Calculated properties

Mo5Ti4 (space group C2/m, no. 12) by DFT (r2SCAN) → resistivity times mean free path along worst axis 12.9 ×10⁻¹⁶ Ω m²
AmRbGeS4 (space group P21, no. 4) by r2SCAN+rVV10 → electron density of states mass 7.1 m_e, effective density of conduction states at 300 K 4.8e+20 per cm³, distance to the next conduction band of its spin 0.00 eV, distance to the conduction bottom of the other spin 2.10 eV, hole mass 5.3 m_e, hole density of states mass 6.0 m_e
Mn3Ca2O8 (space group C2/m, no. 12) by r2SCAN+U → magnetisation 0.70 T
AlSbI6 (space group C2/m) by r2SCAN+rVV10 → energy of formation -0.55 eV per atom
Ga4AgBa2Si3 (space group P-4m2, no. 115) by DFT (r2SCAN) → interband ε2 (3 eV) 17, interband ε2 (5 eV) 6.2
Al4Pt3RuY2 (space group P-4m2, no. 115), 99Ru Mössbauer effect by DFT (r2SCAN) → isomer shift against Ru metal (Ru) -0.32 mm/s, quadrupole coupling (Ru) 0.61 mm/s, field gradient Vzz (Ru) 7.83 ×10²¹ V/m², field gradient's asymmetry (Ru) 0.00
Ti8Si2C3N3 (space group P-3m1, no. 164) by DFT (r2SCAN) → interband ε2 (3 eV) 12, interband ε2 (5 eV) 9.4
Co2Si3P (space group P-4m2, no. 115) by DFT (r2SCAN) → field gradient Vzz (Co) 2.32 ×10²¹ V/m², field gradient's asymmetry (Co) 0.94, quadrupole coupling size (Co) 23.6 MHz, highest NQR line (Co) 4.57 MHz, field gradient Vzz (P) 0.04 ×10²¹ V/m², field gradient's asymmetry (P) 0.00